{"formula": "Zr2MnPt9", "sg": "P4/mmm", "xc": "PBEsol+DMFT", "largest long-lived d-shell local moment in the paramagnetic state [μ_B]": 4.217, "instantaneous d-shell moment (maximum over sites) [μ_B]": 4.290}